First-principles data

Pd2Sn2Sr [C2/m] was studied in DFT-r2SCAN, where its mean Bader charge (Sr) equals 1.44 e, its mean Bader charge (Pd) equals -0.79 e and its mean Bader charge (Sn) equals 0.07 e.
Within DFT-r2SCAN, InMnS3Y [Pnma] is found to have a mean Bader charge (Y) of 2.03 e, a mean Bader charge (Mn) of 1.14 e, a mean Bader charge (In) of 0.65 e and a mean Bader charge (S) of -1.27 e.
AlFe2 [I4/mmm] was studied in DFT-r2SCAN, where its mean Bader charge (Fe) equals -0.66 e and its mean Bader charge (Al) equals 1.32 e.
Within r²SCAN+U, CoO5Te2 [Pnma] is found to have a mean Bader charge (Co) of 1.45 e, a mean Bader charge (Te) of 2.40 e and a mean Bader charge (O) of -1.25 e.
Within r²SCAN+U, Ca2MnO7P [Cm] is found to have a mean Bader charge (Ca) of 1.66 e, a mean Bader charge (Mn) of 2.04 e, a mean Bader charge (P) of 3.88 e and a mean Bader charge (O) of -1.32 e.
Within DFT-r2SCAN, AgMg5Pt6 [Immm] is found to have a mean Bader charge (Mg) of 1.63 e, a mean Bader charge (Pt) of -1.35 e and a mean Bader charge (Ag) of -0.04 e.
AlAu2YZn [I-4m2] was studied in DFT-r2SCAN, where its mean Bader charge (Y) equals 1.85 e, its mean Bader charge (Au) equals -1.85 e, its mean Bader charge (Zn) equals 0.20 e and its mean Bader charge (Al) equals 1.66 e.
O5Sr2Ti2 [C2/m] was studied in r²SCAN+U, where its mean Bader charge (Sr) equals 1.57 e, its mean Bader charge (Ti) equals 1.91 e and its mean Bader charge (O) equals -1.39 e.
GeMg2Rh5Si2 [P4/mbm] was studied in DFT-r2SCAN, where its mean Bader charge (Mg) equals 1.65 e, its mean Bader charge (Rh) equals -1.03 e, its mean Bader charge (Ge) equals 0.23 e and its mean Bader charge (Si) equals 0.80 e.
ScZr5Ru6 [Cmmm] was studied in DFT-r2SCAN, where its mean Bader charge (Sc) equals 1.54 e, its mean Bader charge (Zr) equals 1.55 e and its mean Bader charge (Ru) equals -1.55 e.
AmFrTe3Zn [Cmcm] was studied in r²SCAN+rVV10, where its mean Bader charge (Fr) equals 0.79 e, its mean Bader charge (Zn) equals 0.53 e, its mean Bader charge (Am) equals 1.48 e and its mean Bader charge (Te) equals -0.93 e.
Within DFT-r2SCAN, GaNi6Ru [Fmmm] is found to have a mean Bader charge (Ni) of -0.04 e, a mean Bader charge (Ru) of -0.22 e and a mean Bader charge (Ga) of 0.45 e.
švenekite (As2CaH4O8) was studied in DFT-r2SCAN, where its mean Bader charge (Ca) equals 1.69 e, its mean Bader charge (H) equals 0.65 e, its mean Bader charge (As) equals 2.83 e and its mean Bader charge (O) equals -1.25 e.
Ra3Si2B6O16 [P-1] was studied in DFT-r2SCAN, where its mean Bader charge (Ra) equals 1.71 e, its mean Bader charge (Si) equals 3.33 e, its mean Bader charge (B) equals 2.43 e and its mean Bader charge (O) equals -1.65 e.
BrHg2RbS2 [P21/m] was studied in r²SCAN+rVV10, where its mean Bader charge (Rb) equals 0.83 e, its mean Bader charge (Hg) equals 0.55 e, its mean Bader charge (S) equals -0.58 e and its mean Bader charge (Br) equals -0.78 e.
Within r²SCAN+rVV10, Ba2Bi3Li4Tl [P-4m2] is found to have a mean Bader charge (Li) of 0.85 e, a mean Bader charge (Ba) of 1.26 e, a mean Bader charge (Tl) of -0.56 e and a mean Bader charge (Bi) of -1.79 e.
Mg5Rh2Ir [I4/mmm] was studied in DFT-r2SCAN, where its mean Bader charge (Mg) equals 1.52 e, its mean Bader charge (Rh) equals -2.30 e and its mean Bader charge (Ir) equals -2.99 e.
C10H12N2O3S [P-1] was studied in r²SCAN+rVV10, where its mean Bader charge (C) equals 0.19 e, its mean Bader charge (H) equals 0.12 e, its mean Bader charge (O) equals -0.78 e, its mean Bader charge (N) equals -0.59 e and its mean Bader charge (S) equals 0.21 e.
Within DFT-r2SCAN, VTc [Pm-3m] is found to have a mean Bader charge (V) of 0.98 e and a mean Bader charge (Tc) of -0.98 e.
CLa2Sb2Sc2 [I4/mmm] was studied in DFT-r2SCAN, where its mean Bader charge (La) equals 1.40 e, its mean Bader charge (Sc) equals 1.58 e, its mean Bader charge (C) equals -2.16 e and its mean Bader charge (Sb) equals -1.91 e.
CuGa2LaPd [P4/nmm] was studied in DFT-r2SCAN, where its mean Bader charge (La) equals 1.58 e, its mean Bader charge (Pd) equals -1.09 e, its mean Bader charge (Cu) equals -0.45 e and its mean Bader charge (Ga) equals -0.02 e.
Within r²SCAN+U, MnHf4(PO4)6 [R-3] is found to have a mean Bader charge (Mn) of 1.63 e, a mean Bader charge (Hf) of 2.85 e, a mean Bader charge (P) of 3.92 e and a mean Bader charge (O) of -1.52 e.
LaVO2(IO3)4·H2O [P21] was studied in DFT-r2SCAN, where its mean Bader charge (La) equals 2.35 e, its mean Bader charge (V) equals 2.30 e, its mean Bader charge (H) equals 0.64 e, its mean Bader charge (I) equals 2.72 e and its mean Bader charge (O) equals -1.12 e.
Ca2LaCu2Ge2 [R-3m] was studied in r²SCAN+rVV10, where its mean Bader charge (Ca) equals 1.05 e, its mean Bader charge (La) equals 1.53 e, its mean Bader charge (Cu) equals -0.54 e and its mean Bader charge (Ge) equals -1.27 e.